Simulation summary

loss of one H atom from adsorbed CH3C(CH)OH to the Ir(211) surface, leaving CH3C(C)OH* and H*; non-spin-polarized r2SCAN+rVV10//rev-vdW-DF2 (remark: the same calculation in rev-vdW-DF2 missed its lab check; these minima needn't be the lowest); forward barrier from the local minimum just before the transition state 0.687 eV; reverse barrier from the local minimum just after the transition state 0.477 eV
process *cyclo-C5H5 → *CHCHCHCHCH on the Ru(0001) facet; non-spin-polarized r2SCAN+rVV10//rev-vdW-DF2 in VASP (remark: the same calculation in rev-vdW-DF2 missed its lab check; these minima needn't be the lowest); forward barrier from the local minimum just before the transition state 0.931 eV; reverse barrier from the local minimum just after the transition state 0.960 eV